DFT results

- gas-phase reaction TaCl4(OSiMe3) → TaCl4 + OSiMe3: PBE0-D3(BJ) (remark: not checked against measurements) bond dissociation enthalpy at 298 K 455.9 kJ/mol, reaction entropy at 298 K and 1 bar 188 J/(mol K)
- adsorbate-free Cu(111) surface, ordered monolayer of the sulfonic acid C18H38O3S (R-SO3H → RSO3* + ½ H2, R = octadecyl), areal density 4.55 nm⁻², 1-molecule supercell: rev-vdW-DF2 (remark: this kind of calculation missed its lab check; such tilts were far too large) tilt of the tails from the surface normal 39 degrees
- amorphous Ga2O3, Ga atom (bonded to 5 O at 1.87 to 2.16 Å), defect-free, quenched sample 1: HSE06 on r2SCAN geometries (remark: such values missed their lab check; a learned potential made the glass; the sign means little, as η is near 1) quadrupole coupling C_Q of ⁷¹Ga 18.1 MHz
- gas-phase dissociation InMe2(NH3)⁺ → InMe2 + NH3⁺: ωB97M-V//ωB97X-D3(BJ) (remark: not checked against measurements) dissociation energy at 0 K 5.59 eV
- YCuP$_{2}$ [P4/nmm], relaxed using the r2SCAN functional: PBEsol + Boltzmann transport with a constant mean free path (remark: not checked against measurements) transverse orbital magnetoresistance Δρ/ρ (averaged over three axes, with field times mean free path at 100 T nm) 1.1 %, transverse orbital magnetoresistance Δρ/ρ (averaged over three axes, with field times mean free path at 1000 T nm) 42 %, longitudinal orbital magnetoresistance Δρ/ρ (averaged over three axes, with field times mean free path at 100 T nm) 0.26 %, longitudinal orbital magnetoresistance Δρ/ρ (averaged over three axes, with field times mean free path at 1000 T nm) 2.3 %
- freestanding ZrO$_{2}$ membrane with (-111) faces and 5 cation layers, derived from the monoclinic P21/c polymorph, double-sided H$_{2}$O adsorption, 2 per side per 44 Å² cell: r2SCAN on r2SCAN+rVV10 geometries (remark: the same calculation in r2SCAN+rVV10 missed its lab check) surface energy (mean of both faces, relative to the crystal and free H2O at 0 K) 0.20 J/m², energy change from the bare film (per H2O taken up, negative if favorable) -1.296 eV
- β-Si3N4 [P63/m], interstitial C, charge 0, spin 1, about Cs symmetry, nucleus: N with 3 Si at 1.72 to 1.74 Å, 4.03 Å from the atom with the most spin, mean of 2 alike: HSE06 hybrid DFT isotropic ¹⁴N hyperfine coupling a 1.20 MHz, axial ¹⁴N hyperfine coupling b (A∥ = a + 2b) 0.44 MHz, quadrupole coupling eQVzz/h of ¹⁴N -2.30 MHz, field-gradient asymmetry η 0.06, net spin on the atom (in its Voronoi cell) 0.014 electrons, net s spin on the atom (in its PAW sphere) 0.001 electrons
- BeTe [F-43m], coherent (111) twin boundary, rotation twin: r2SCAN with an RPA correction (remark: not checked against measurements) fault energy 12.1 mJ/m²
- a-Al$_{2}$O$_{3}$ with OH coverage of 7.2 nm⁻², surface O atom (bonded to 2 Al, and to Ti of the adsorbate; 1.8 Å below the adsorbate-free surface's top heavy atom) beside intact adsorbed TiBr4, θ = 0.90 nm⁻²: HSE06 ΔSCF on r2SCAN+rVV10 geometries (remark: its lab check passed, but had no case like this; one small patch, and a learned potential made the glass; the surface is metastable, as it has a lower form; partly dissociated, with a bond stretched by over 18%; a bond of the surface opens) core-level O 1s binding energy (from the vacuum level of the adsorbate-free surface, calibrated to one measured line) 535.52 eV, core-level O 1s binding-energy shift (relative to the substrate's own line) -0.48 eV
- SiH4 adsorbed on Ni/Si-terminated NiSi(111) precovered with 0.6 iPr-dad per nm², 1.54 nm² cell, iPr-dad: 1,4-diisopropyl-1,4-diazabutadiene: r2SCAN+rVV10//rev-vdW-DF2 (remark: the same calculation in rev-vdW-DF2 missed its lab check on clean surfaces) adsorption energy (negative if bound) -0.29 eV
- N on O's site in amorphous In-Ga-Zn oxide (In:Ga:Zn = 3:1:1), at an O site originally bonded to Zn at 2.00 Å, Zn at 2.06 Å, In at 2.12 Å, In at 2.21 Å: HSE06 (relaxed in HSE06) (remark: a learned potential made the glass; not checked against measurements, and a related check on crystals missed; one site in one model) reaction energy of filling the O vacancy (negative if favourable) (from ½N2, charge 0 when empty and -1 when filled, Fermi level at the conduction band minimum) 0.38 eV, reaction energy of filling the O vacancy (negative if favourable) (from ½N2, charge +2 when empty and -1 when filled, Fermi level at the conduction band minimum) 0.65 eV
- TiN [Fm-3m], under uniaxial compression along [100], all other stress components relaxed: r2SCAN meta-GGA distance between the Ti-N neighbours that the load stretches most (at 0% compressive strain) 2.116 Å, distance between the Ti-N neighbours that the load stretches most (at 0.8% compressive strain) 2.119 Å, distance between the Ti-N neighbours that the load stretches most (at 2% compressive strain) 2.123 Å, distance between the Ti-N neighbours that the load stretches most (at 4% compressive strain) 2.132 Å, distance between the Ti-N neighbours that the load stretches most (at 6% compressive strain) 2.143 Å, distance between the Ti-N neighbours that the load stretches most (at 8% compressive strain) 2.151 Å